compound, case, method, remark, activation barrier relative to the adsorbed reactant [eV], ETS − E(separately adsorbed products) [eV]
dissociation of adsorbed CH₃OH into CH₃O* and H* on Ru(0001) carrying 0.6 p-cymene per nm², "1.59 nm² cell, cymene: p-cymene", optB88-vdW//rev-vdW-DF2, the same calculation in rev-vdW-DF2 missed its lab check on clean surfaces' barriers, 0.71, 1.29